According to RPA@r2SCAN, tetragonal ZrMg₂Ga (I4/mmm, #139) has a ΔE_f of -0.12 eV/atom.
At the r2SCAN level, trigonal MgCd₂HgTe₄ (P3m1, #156) (P3m1 order with 30% unlike pairs) shows a volume of 35.0 A^3/atom.
At the PET-OMat-S (machine-learned potential) level, rhombohedral TaNb₅C₆ (R32, #155) shows a volume of 13.4 A^3/atom.
According to PET-MAD-S 1.6 (machine-learned potential), orthorhombic TlPbI₃ (Pnma, #62) has an isotropic shear modulus μ (Hill approximation) of 7.05 GPa, a Hill-averaged Young's modulus of 18.40 GPa, a Poisson's ratio ν_H in the Hill approximation of 0.305, a polycrystalline longitudinal sound velocity of 1.996 km s⁻¹, a S-wave velocity of the polycrystalline material of 1.057 km s⁻¹ and a θ_D^el of 101.5 K.
At the r2SCAN+D3(BJ)+SOC level, trigonal Ti₅NbC₃ (P31m, #157) shows a volume of 13.1 A^3/atom.
According to r2SCAN, orthorhombic CoNiAl₃ (Imm2, #44) (+1% biaxial strain in the (100) plane) has a volume of 13.0 A^3/atom.
According to r2SCAN, tetragonal ordered Cd₀.₅Hg₀.₅Se (P-4m2, #115) has an isotropic shear modulus μ (Hill approximation) of 14.23 GPa, a Hill-averaged Young's modulus of 39.06 GPa, an elastic stiffness coefficient c11 of 75.28 GPa, an elastic stiffness coefficient c12 of 32.61 GPa, an elastic stiffness coefficient c13 of 45.81 GPa and an elastic stiffness coefficient c33 of 61.04 GPa.
At the PET-MAD-S 1.6 (machine-learned potential) level, orthorhombic ZnSiSbAs (I2₁2₁2₁, #24) shows a ΔE_f of -0.12 eV/atom.
According to PET-MAD-S 1.6 (machine-learned potential), monoclinic Ag₃Cu₅ (Cm, #8) has a compression modulus of 117 GPa.
According to PBEsol, Mg3PtAg2 (P4/mmm) (remark: without LO-TO splitting) has a highest phonon wavenumber at q = 0 (without LO–TO splitting) of 302 cm⁻¹.
According to PBEsol, orthorhombic Ti₂Ir₇ (Fmmm, #69) (remark: without LO-TO splitting) has a highest phonon wavenumber at q = 0 (without LO–TO splitting) of 322 cm⁻¹.
According to HSE06, monoclinic CsCN₅O₂ (Cc, #9) has an average nearest-neighbor distance at the 8-coordinate Cs site of 3.300 Å.
At the WC level, orthorhombic Cd₃STe₂ (Imm2, #44) (-1% biaxial strain in the (001) plane) shows a volume of 30.2 A^3/atom.
According to r2SCAN, tetragonal Hf₄ZrRh (P4/mmm, #123) (+1% uniaxial strain along [001], other dimensions held) has a calculated energy band gap of 0.00 eV.
According to HSE06, orthorhombic Ta₂MoO₈ (Cmmm, #65) has a calculated energy band gap of 0.73 eV.
According to r2SCAN, triclinic Li₂BeSiTe₄ (P1, #1) has an effective mass of electrons of 0.54 m_e.
At the WC level, hexagonal IrGe (P6₃/mmc, #194) (remark: doubtful: it includes the strain energy of another functional's geometry) shows a ΔE (vs. Pnma phase) of 59.15 meV/atom.
According to PBEsol, cotunnite HfO₂ (+3% biaxial strain in the (001) plane, other dimensions held) has a hole effective mass (harmonic mean over directions) of 1.173 m_e, a strain-induced change in total energy of 29.20 meV/atom and a mean in-plane stress σ_∥ (positive = tensile) of 15.38 GPa.
According to PBEsol, orthorhombic ordered Al₀.₆₂₅Ga₀.₃₇₅N (C222, #21) has an effective mass of electrons of 0.33 m_e.
At the PBEsol+DMFT level, rhombohedral FeTlO₃ (R-3, #148) shows a max. long-lived d moment (PM state) of 2.827 μ_B and an instantaneous d-shell moment (maximum over sites) of 3.098 μ_B.
At the PBEsol level, β-NaN₃ shows an effective mass of electrons of 1.48 m_e.
According to PBEsol, orthorhombic Li₂Ba₂BiSb (Imma, #74) (+2% biaxial strain in the (001) plane, other dimensions held) (remark: doubtful: the gap is so narrow that the bands may be inverted) has a hole effective mass (harmonic mean over directions) of 0.145 m_e.
At the r2SCAN level, monoclinic Zr₄HfCrN₆ (C2/m, #12) shows an electronic DOS in a window of about ±0.4 eV centered on the Fermi energy of 0.281 states/eV per atom, a degree of spin polarisation around E_F of -18.47 % and a largest on-site spin moment of 1.776 μ_B.
According to r2SCAN, Fe4CoSb4 (I4/m) has a cell parameter a of 9.294 Å, a lattice parameter c of 3.919 Å, a theoretical density of 7.548 g/cm^3 and an average nearest-neighbor distance of 2.549 Å.